First-principles data

Sn2MgCaSe4 [#10] | r2SCAN+rVV10 | heat of formation -1.10 eV/atom
InAgCa [#62] | DFT (r2SCAN) | real dielectric function ε_1(633 nm) -7.9 | imaginary part of the dielectric constant at a wavelength of 633 nm 22
MnRhAs2 [Pmc21] | DFT (r2SCAN) | product of resistivity and electron mean free path along the least favourable axis 34.8 ×10⁻¹⁶ Ω m²
CsRbO4 [#12] | DFT (r2SCAN) | calculated direct band gap 0.49 eV
ScCu3Te3 [#148] | r2SCAN shifted to the HSE06 gap | zero-frequency electronic refractive index 3.54 | high-frequency dielectric constant ε_∞ 12.5 | index of refraction at 589 nm 4.24 | long-wavelength birefringence 0.209 | birefringence at a wavelength of 589 nm 0.019 | threshold energy for direct absorption of 1 per micrometer 1.43 eV
RuTi2B2 [#127] | DFT (r2SCAN) | CIELAB lightness 79 | a* coordinate in CIELAB color space 1 | b* -1 | chroma C* 1
NbMgYBaO6 [#1] | r2SCAN shifted to the HSE06 gap | zero-frequency electronic refractive index 2.05 | high-frequency dielectric constant ε_∞ 4.22 | index of refraction at 589 nm 2.10 | long-wavelength birefringence 0.026 | birefringence at a wavelength of 589 nm 0.029 | Abbe no. 33
Na2VSO4F3 [#2] | r2SCAN+U | m_e* along [01−1] 13 m₀
Hg3Te2S [#44] | r2SCAN+rVV10 | heat of formation -0.16 eV/atom
PtPd2Sb4 [#12] | DFT (r2SCAN) | real dielectric function ε_1(633 nm) -7.5 | imaginary part of the dielectric constant at a wavelength of 633 nm 25
K2HfH6 [P-62m] | r2SCAN shifted to the HSE06 gap | ordinary refractive index at 589 nm 1.90 | c-axis refractive index at 589 nm 1.99
RuYCaSrO6 [#7] | DFT (r2SCAN) | electron effective mass 5.80 m₀